First-principles data

marcasite-type ruthenium diphosphide / DFT-PBEsol / G_VRH: 147.7 GPa / VRH Young's modulus: 358.4 GPa / ν (Hill average): 0.213 / speed of sound (longitudinal, polycrystalline): 8.010 km/s / S-wave velocity of the polycrystalline material: 4.835 km/s